DFT results

Formula, Case, Functional, Remark, "Gibbs energy of the second transition state relative to the separated reactants (H transfer, 25 °C) [kJ/mol]", "Gibbs energy of the third transition state relative to the separated reactants (H transfer, 25 °C) [kJ/mol]"
hydrolysis of the B-O bond in B(OH)F-OSi(OH)3 (a borosilicate glass cluster model) by water in aqueous solution, "associative mechanism, in pure water, 3 extra water molecules treated explicitly", PBE0-D3(BJ)/SMD//B3LYP-D4, "this method missed its lab check; in ωB97M-V/SMD it lies below a neighboring minimum, so is no barrier from that side", -1.0, 14.0